Simulation summary

- p(2×2) asymmetric-dimer reconstruction of clean Ge(100), N atom (in C2H6N; bonded to 2 C, and to Ge of the surface) of the adsorbed product of the step Hf(NMe2)3* → Hf(NMe2)2* + NMe2* (earlier: Hf(NMe2)4 dissociates at its bond to NMe2), adsorbed at an areal density of 0.78/nm²: r2SCAN+rVV10 (remark: the product may have lower forms) N–C bond length 1.45 angstrom, distance from adsorbate N to the bonded surface Ge atom 1.88 angstrom, vertical offset Δz from the highest non-H atom of the pre-adsorption surface 1.3 angstrom
- (101) surface of α-cristobalite SiO2 with a single-silanol density of 4.9 nm⁻², N atom (in a molecule with no bond to the surface; bonded to 2 C and Mo; one of 4 alike) of intact adsorbed Mo(NMe2)4, adsorbed at an areal density of 0.61/nm²: r2SCAN+rVV10 N–C bond length 1.45 angstrom, N–Mo bond length 1.93 angstrom, vertical offset Δz from the highest non-H atom of the pre-adsorption surface 2.6 angstrom
- β-Si3N4(0001) (6.0 NH2/nm², 6.0 NH/nm²), N atom (in a molecule with no bond to the surface; bonded to C and Mo; one of 2 alike) of intact adsorbed Mo(NtBu)2(NMe2)2, adsorbed at an areal density of 0.67/nm²: r2SCAN+rVV10 N–C bond length 1.44 angstrom, N–Mo bond length 1.75 angstrom, vertical offset Δz from the highest non-H atom of the pre-adsorption surface 5.5 angstrom
- clean (101) face of TiO2 in the anatase structure, N atom (in C2H6N; bonded to 2 C, and to Ti of the surface) of the adsorbed product of the step Ta(NMe2)5 → Ta(NMe2)4* + NMe2*, adsorbed at an areal density of 0.86/nm²: r2SCAN+rVV10 (remark: the product may have lower forms) N–C bond length 1.45 angstrom, distance from adsorbate N to the bonded surface Ti atom 1.94 angstrom, vertical offset Δz from the highest non-H atom of the pre-adsorption surface 1.5 angstrom
- bare (111)-oriented platinum surface, N atom (bonded to 2 C and Hf; one of 2 alike) of intact adsorbed Hf(NMe2)4, adsorbed at an areal density of 0.94/nm²: r2SCAN+rVV10 N–C bond length 1.45 angstrom, N–Hf bond length 2.04 angstrom, vertical offset Δz from the highest non-H atom of the pre-adsorption surface 3.7 angstrom
- hydroxylated monoclinic HfO2(-111), with 2.3 terminal OH, 2.3 bridging OH and 2.3 H2O per nm², N atom (bonded to 2 C and Hf, and to Hf of the surface) of intact adsorbed Hf(NMe2)4, coverage 0.76 per nm²: r2SCAN+rVV10 (remark: at best metastable, as a reacted form is lower; a bond of the surface opens) N–C bond length 1.48 angstrom, N–Hf bond length 2.23 angstrom, distance from adsorbate N to the bonded surface Hf atom 2.40 angstrom, vertical offset Δz from the highest non-H atom of the pre-adsorption surface 0.5 angstrom